First-principles data

We ran r²SCAN on the (221) surface of TiRe (Pm-3m) and found that its WF is 4.21 eV.
We ran r²SCAN on the orthorhombic Rb2BeH4 (001) surface (Pnma, #62) and found that its VBM depth below vacuum is 4.47 eV.
We ran r²SCAN on monoclinic LiPbB5O10 (P21/c, #14) and found that its magnetization M is 0.00 μ_B/atom.
We ran r²SCAN on BaPt4P6 (C2/c) (elements: metals) (remark: another defect is cheaper) and found that its formation energy E_f of the most favorable swap defect between two different elements is 6.00 eV.